DFT results

YAu2Ge2 in No. 129; r²SCAN; density: 10.43 g/cm³; energy above competing phases: 90 meV/atom; cohesive energy: 4.23 eV/atom; states at Fermi level: 0.32 per eV per atom
Hg2OBr in No. 15; r²SCAN+D4; volume: 21.5 Å³ per atom